the third transition state in the aqueous cleavage of the Si-N bond of Si(NH2)2F-NH2 (a cluster model of silicon nitride) by water (3 further explicit waters, in pure water, associative path; at this point: Si-N breaks) was studied in ωB97M-V/SMD//B3LYP-D4, where its Si(central)–N(leaving) Wiberg index equals 0.18, its IAO net charge q(Si) of the central atom equals 1.86 e and its leaving-nitrogen IAO charge equals -0.82 e.